First-principles data

cubic Rh [Fm-3m, No. 225], randomly distributed Sn_Rh substitutional defects, c = 5.8/100 per lattice site; PBEsol; rms displacement u<sub>rms</sub> of atoms from their lattice sites 0.05 Å; max. principal strain vs. ideal crystal of equal volume, any cell, ±2 % points 0.1 %
cubic CoSi<sub>2</sub> [Fm-3m, No. 225], randomly distributed Cl_Co substitutional defects, defect-to-lattice-site ratio 12.1:100, corresponding to 36% of the cobalt positions; PBEsol (remark: the lattice partly rebuilt itself on relaxing; a cell changed shape, which a film might not allow; not fully relaxed); rms displacement u<sub>rms</sub> of atoms from their lattice sites 0.95 Å; max. principal strain vs. ideal crystal of equal volume, any cell, ±2 % points 9.4 %
orthorhombic Si<sub>2</sub>Ti [Fddd, No. 70], randomly distributed Ga_Si substitutional defects, defect-to-lattice-site ratio 2.9:100, corresponding to 4% of the silicon positions; PBEsol; rms displacement u<sub>rms</sub> of atoms from their lattice sites 0.03 Å; max. principal strain vs. ideal crystal of equal volume, any cell, ±2 % points 0.1 %
cubic AlNi [Pm-3m, No. 221], randomly distributed Hf_Al substitutional defects, defect-to-lattice-site ratio 2.8:100, corresponding to 6% of the aluminum positions; PBEsol; rms displacement u<sub>rms</sub> of atoms from their lattice sites 0.05 Å; max. principal strain vs. ideal crystal of equal volume, any cell, ±2 % points 0.6 %
cubic Mo [Im-3m, No. 229], randomly distributed I_Mo substitutional defects, c = 6.0/100 per lattice site; PBEsol; rms displacement u<sub>rms</sub> of atoms from their lattice sites 0.07 Å; max. principal strain vs. ideal crystal of equal volume, any cell, ±2 % points 0.2 %
tetragonal Al<sub>2</sub>Cu [I4/mcm, No. 140], randomly distributed Co_Cu substitutional defects, defect-to-lattice-site ratio 11.9:100, corresponding to 36% of the copper positions; PBEsol; rms displacement u<sub>rms</sub> of atoms from their lattice sites 0.09 Å; max. principal strain vs. ideal crystal of equal volume, any cell, ±2 % points 0.4 %
orthorhombic NiSi [Pnma, No. 62], randomly distributed Al_Si substitutional defects, defect-to-lattice-site ratio 6.2:100, corresponding to 12% of the silicon positions; PBEsol; rms displacement u<sub>rms</sub> of atoms from their lattice sites 0.08 Å; max. principal strain vs. ideal crystal of equal volume, any cell, ±2 % points 1.0 %
cubic AlRh [Pm-3m, No. 221], randomly distributed Mg_Al substitutional defects, defect-to-lattice-site ratio 6.1:100, corresponding to 12% of the aluminum positions; PBEsol; rms displacement u<sub>rms</sub> of atoms from their lattice sites 0.04 Å; max. principal strain vs. ideal crystal of equal volume, any cell, ±2 % points 0.1 %
cubic W [Im-3m, No. 229], randomly distributed I_W substitutional defects, c = 3.0/100 per lattice site; PBEsol; rms displacement u<sub>rms</sub> of atoms from their lattice sites 0.04 Å; max. principal strain vs. ideal crystal of equal volume, any cell, ±2 % points 0.1 %
cubic Al<sub>3</sub>Sc [Pm-3m, No. 221], randomly distributed Ru_Al substitutional defects, defect-to-lattice-site ratio 12.0:100, corresponding to 16% of the aluminum positions; PBEsol; rms displacement u<sub>rms</sub> of atoms from their lattice sites 0.12 Å; max. principal strain vs. ideal crystal of equal volume, any cell, ±2 % points 0.6 %